Simulation summary

We ran GGA-PBEsol on Ca2MgO3 (space group P-3m1, No. 164) (remark: without LO-TO splitting) and found that its highest phonon wavenumber at q = 0 (without LO–TO splitting) is 557 cm-1.
When Ti2RuNi2Pt5 (space group P4/mmm, No. 123) is calculated with PET-OMat-S (machine-learned potential) (remark: without LO-TO splitting), the highest phonon wavenumber at q = 0 (without LO–TO splitting) is 276 cm-1.